Simulation summary

- 5-atom Sb cluster on clean beta-phase Si3N4(0001), lowest flat-lying form: r2SCAN+rVV10 (remark: the surface is metastable, as it has a lower form) minimum Sb-Sb interatomic distance in the cluster 3.01 angstrom, shortest distance to a surface N atom 2.08 angstrom, cluster net charge from Bader analysis 2.21 e, Hirshfeld net spin population N↑ − N↓ of the cluster 0.7 μ_B, energy to detach the cluster from the support with its shape held frozen (positive if bound) 12.71 eV